Computed values

1. GaCrBr₂F in P4/mmm, tetragonal, ferromagnetic order: DFT (PBEsol) net magnetic moment μ 0.80 μB per atom
2. Heusler Co2MnGa in Fm-3m: LDA (VWN) net magnetic moment μ 1.02 μB per atom; vs observed: saturation moment per atom = 1.01 μB (L21, spontaneous magnetisation at 4.2 or 5 K)